PET-OMat-S+D3(BJ) (machine-learned potential) gives LiVPtHg (F-43m) an aggregate compressional wave velocity VP of 3.718 km/s, a transverse sound velocity vt of the polycrystalline aggregate of 1.357 km/s and a Debye temperature ΘD from the average sound velocity of 186.8 K.